Computed values

Formula; Space group; Method; Density [g/cm³]; Energy above competing phases [meV/atom]; measured
orthorhombic VCaO3; #62; r²SCAN+U; 4.29; -3; density = 4.291 g/cm³ (perovskite type, X-ray cell volume)